{"formula": "Ni₂CoNaO₆", "sg": "C2/m, monoclinic", "xc": "PBEsol", "remark": "without LO-TO splitting", "ω_max(Γ) [cm-1]": 630}
{"formula": "Tl2ZrBr6", "sg": "C2/m", "xc": "LDA", "calculated Eg^dir [eV]": 2.384}
{"formula": "Y₃PSb₂(001)", "sg": "I4/mmm, tetragonal", "case": "8.9 Å thick film", "xc": "MACE-MPA-0 (machine-learned potential)", "surface energy [J m⁻²]": 0.45}
{"formula": "TaZr₂HfSe₈", "sg": "P2/m, monoclinic", "case": "neutral Hf_Zr (site 2 of 2), supercell size: 24 atoms", "xc": "rVV10", "DOS within ~0.4 eV of EF [states/eV per atom]": 0.323}
{"formula": "Na₃Ba₃As₂Bi(10-10)", "sg": "P-62m, hexagonal", "case": "7.1 Å thick film", "xc": "r²SCAN", "surface energy [J m⁻²]": 0.57}
{"formula": "BiAsSe₃", "sg": "R3m, rhombohedral", "xc": "rVV10", "remark": "doubtful: the gap is so narrow that the bands may be inverted", "conduction-band effective mass [mₑ]": 0.42}
{"formula": "GeSi₁₁", "sg": "R3, rhombohedral", "case": "neutral V_Si (site 3 of 7), supercell size: 48 atoms, chemical potential limit: Si-rich", "xc": "PET-OMat-S (machine-learned potential)", "energy of formation [eV]": 3.60}
{"formula": "D022 VAl3", "sg": "I4/mmm", "xc": "N12", "DOS within ~0.4 eV of EF [states/eV per atom]": 0.302}
{"formula": "Ca2MgAu", "sg": "P4/mmm", "case": "(110) surface, 7.6 Å film", "xc": "PBEsol", "surface energy [J m⁻²]": 0.67}
{"formula": "Cu₃SmBa₂O₆(101)", "sg": "P4/mmm, tetragonal", "case": "3.7 Å thick film", "xc": "PBEsol", "average nearest-neighbor distance [Å]": 2.000, "film thickness t from the outermost nuclear positions [Å]": 2.384, "min. internuclear distance [Å]": 1.738}
{"formula": "ZnTi₂N", "case": "thin (10-10)-oriented layer, t ≈ 13 Å, outermost Ti atoms replaced with Zr", "xc": "HSE06", "workfunction [eV]": 3.74}
{"formula": "Mg₅Ca₂As₃N₂", "sg": "I4/mmm, tetragonal", "case": "neutral V_Ca, supercell size: 24 atoms", "xc": "HSE06", "DOS within ~0.4 eV of EF [states/eV per atom]": 0.470}